Calculated properties

Crystal & Space group & Case & Method & Remark & Result \\
\hline
clean Pt(111) & - & reaction Hf(NMe2)4 → C8H23HfN4* + H* (by C-H scission; Hf(NMe2)4 = tetrakis(dimethylamido)hafnium) at a full inhibitor layer of 3-hexyne (bound by hexyne → C6H9* + ½ H2; 3.0 per nm²), 1.67 nm² surface unit cell, gas-phase pressure of 10 Pa & transition-state theory on rev-vdW-DF2//r2SCAN+rVV10 & not checked against measurements; a product has no bond to the surface, and might desorb; assumes that the H is carried off; with estimated vibrations & log10 of the net rate per site in s⁻¹, ignoring competing reactions (150 °C) -15.2; log10 of the net rate per site in s⁻¹, ignoring competing reactions (250 °C) -13.5; log10 of the net rate per site in s⁻¹, ignoring competing reactions (350 °C) -12.3 \\
low quartz (SiO$_{2}$) & - & native Si interstitial, net magnetization 0 μB (q = +4), 1 μB (q = +3), metastable geometry for q = +3 & DD-r2SCAN & one charge is never the lowest (negative U); an unsure charge correction; such values missed their lab check & relaxation energy (charge +4, from the geometry of charge +3) 3.80 eV \\
reaction Ni(CH2CHCH2)(Cp)* + O* → Ni(CH2CHCH)(Cp)* + OH* on Ni(111) & - & - & harmonic transition-state theory on RPBE//rev-vdW-DF2 & - & log10 of the forward rate constant in s⁻¹ (200 °C, per site at unit coverages) 3.9; log10 of the forward rate constant in s⁻¹ (300 °C, per site at unit coverages) 5.4; log10 of the forward rate constant in s⁻¹ (400 °C, per site at unit coverages) 6.5; log10 of the backward rate constant in s⁻¹ (300 °C, per site at unit coverages) -3.1 \\
monoclinic HfO$_{2}$ & P2$_{1}$/c & S substituting for O, threefold O site, neutral, S relaxed off the site, 1e20 defects/cm³, axes a < b < c & HSE06 (partly with r2SCAN force constants) + T-matrix and Boltzmann transport & the same calculation in r2SCAN missed its lab check; the host's anharmonic force constants fit less well than usual & lattice thermal conductivity at 300 K (along a) 11.3 W/(m K); lattice thermal conductivity at 300 K (along b) 12.0 W/(m K); lattice thermal conductivity at 300 K (perpendicular to a and b) 9.66 W/(m K) \\